Calculated properties

Nb2VN3 in P-3m1 (at 3 GPa) was studied in PBEsol, where its ΔV/V equals -0.885 %.